## Cs2BrClF8 [Immm, No. 71]
DFT-r2SCAN results
electron occupation of the 2p subshell per fluorine atom: 5.5
mean energy of the filled fluorine 2p states measured from the valence band edge: -2.92 eV

## Pd3GaO6 (palladium gallium oxide) [Cmmm, No. 65]
DFT-r2SCAN results
electron occupation of the 2p subshell per oxygen atom: 4.8
mean energy of the filled oxygen 2p states measured from the Fermi level: -4.95 eV

## PbBiBr5 (lead bismuth bromide) [P2_1/m, No. 11]
r2SCAN+rVV10 results
electron occupation of the 4p subshell per bromine atom: 5.4
mean energy of the filled bromine 4p states measured from the valence band edge: -1.43 eV

## CaZn10Ga2 [Fmmm]
DFT-r2SCAN results
electron occupation of the 3d subshell per zinc atom: 10
mean energy of the filled zinc 3d states measured from the Fermi level: -7.91 eV
electron occupation of the 4s subshell per gallium atom: 1.4
mean energy of the filled gallium 4s states measured from the Fermi level: -7.02 eV
electron occupation of the 4p subshell per gallium atom: 3.3
mean energy of the filled gallium 4p states measured from the Fermi level: -4.22 eV